DFT results

When the reaction CpH* → (Cp)* + H* on Ru(10-11) is calculated with harmonic transition-state theory on RPBE//rev-vdW-DF2, the log10 of the forward rate constant in s⁻¹ (200 °C) is 10.9, the log10 of the forward rate constant in s⁻¹ (300 °C) is 11.4, the log10 of the forward rate constant in s⁻¹ (400 °C) is 11.7, the log10 of the backward rate constant in s⁻¹ (300 °C, per site at unit coverages) is 4.9 and the log10 of the reaction probability per collision from the gas (300 °C) is 0.0.
When CH$_3$C(CH$_3$)OH(a) → CH$_3$C(CH$_3$)O(a) + H(a) on the Mo(110) facet is calculated with harmonic transition-state theory on optB88-vdW//rev-vdW-DF2 (remark: the same calculation in rev-vdW-DF2 missed its lab check on barriers), the log10 of the forward rate constant in s⁻¹ (200 °C) is 7.5, the log10 of the forward rate constant in s⁻¹ (300 °C) is 8.5, the log10 of the forward rate constant in s⁻¹ (400 °C) is 9.2 and the log10 of the backward rate constant in s⁻¹ (300 °C, per site at unit coverages) is -4.5.